Calculated properties

La2CuGaSe5 (space group Cmc21) was studied in DFT-HSE06, where its calculated E_gap equals 1.4 eV.

Within r²SCAN shifted to the HSE06 gap, AgCrTeO6 (space group Cc) is found to have a RI (long-wavelength limit) of 2.80, a clamped-ion dielectric permittivity ε(∞) of 7.83, an optical constant n at 589 nm of 4.08, a long-wavelength birefringence of 0.679, a birefringence at 589 nm of 1.943 and a lowest photon energy with direct absorption coefficient α_dir ≥ 1 μm⁻¹ of 1.87 eV.

Within r²SCAN+U shifted to the HSE06 gap, CsCrV2O7 (space group P2/c) is found to have a lowest photon energy with direct absorption coefficient α_dir ≥ 1 μm⁻¹ of 3.39 eV, a calculated absorption onset relative to the band gap of 0.26 eV, a lowest photon energy with direct absorption coefficient α_dir ≥ 10 μm⁻¹ of 3.50 eV, a 589 nm absorption coefficient due to k-conserving transitions of 0.00 per μm and a maximum theoretical PV efficiency for a 0.5-micrometer-thick absorber (direct absorption only) of 1.7 %.

CrFeAl (space group I4mm) was studied in DFT-r2SCAN, where its σ_abs/V for a small spherical nanoparticle in water at λ = 400–700 nm equals 12 μm²/μm³ and its σ_abs/V for a small spherical nanoparticle in water at λ = 700–1350 nm equals 4.3 μm²/μm³.

Within DFT-r2SCAN, La8CoNiIr2 (space group Cmmm) is found to have a La 5d PDOS at EF (states/eV/La atom) of 0.81, a La 4f PDOS at EF (states/eV/La atom) of 0.074, a Co 3d PDOS at EF (states/eV/Co atom) of 0.24, a Ni 3d PDOS at EF (states/eV/Ni atom) of 0.15 and an Ir 5d PDOS at EF (states/eV/Ir atom) of 0.12.

Within DFT-r2SCAN, SrAg2Zn10 (space group Fmmm) is found to have a number of 4d electrons per silver atom in filled states of 9.9, an occupied Ag 4d band center relative to the Fermi level of -5.40 eV, a number of 3d electrons per zinc atom in filled states of 10 and an occupied Zn 3d band center relative to the Fermi level of -7.58 eV.

Mg8Cu (space group I4/mmm) was studied in DFT-r2SCAN, where its bare plasma frequency ωpl equals 6.68 eV, its √⟨v_F²⟩ equals 9.83 ×10⁵ m/s, its interconnect figure of merit ρλ equals 11.5 ×10⁻¹⁶ Ω m², its lowest plasma frequency ωp equals 6.58 eV, its max. plasma freq. equals 6.74 eV and its ρλ along the most favorable axis equals 11.4 ×10⁻¹⁶ Ω m².

Within DFT-r2SCAN, VCo5Ni6 (space group Immm) is found to have a magnetization of 1.03 T and a degree of spin polarisation at the Fermi energy of -46 %.